sulvanite-type Cu3TaSe4 (space group P-43m) by r2SCAN -> ΔE_f -0.6 eV per atom
Ca4Zr3IrV8O32 (space group C2) by r2SCAN -> shear modulus μ 49 GPa, Young's modulus (Y) 132 GPa
2H-WS2 (space group P63/mmc) by r2SCAN+D4 -> layer exfoliation energy 20.7 meV/Å^2, ionisation energy of a free-standing layer 5.932 eV, 2D magnetization M_2D of a freestanding layer 0 μB per nm², computed ΔE (lowest direct gap − fundamental gap, free-standing 1L) 0.00 eV, computed band gap increase from bulk to freestanding monolayer 0.78 eV
Ta2Se (space group P4/nmm) by r2SCAN+D4 -> elongation of the equilibrium crystal shape 1, equilibrium morphology flatness 7.16, area fraction of the dominant facet family in the Wulff shape 78 %, ⟨γ⟩_Wulff 0.50 J/m², nanoparticle formation energy (size 5 nm) -0.399 eV per atom, degree of sphericity of the equilibrium crystal habit 0.53
BiScS2 (space group P21/m), (101) surface by r2SCAN -> surface energy γ 0.4 J/m²
Sn6GeO8 (space group F-43m) by r2SCAN -> bulk elastic modulus 38 GPa
Ag2TiSe3 (space group C2/m) by r2SCAN -> ρ_calc 6.22 g cm⁻³, decomposition energy (negative if stable) 61 meV/atom, cohesive energy per atom 3.66 eV per atom
Cu2GeSe4 (space group I-42m) by r2SCAN -> ρ_calc 5.42 g cm⁻³, decomposition energy (negative if stable) 67 meV/atom, cohesive energy per atom 3.33 eV per atom, D(E_F) 0.80 per eV per atom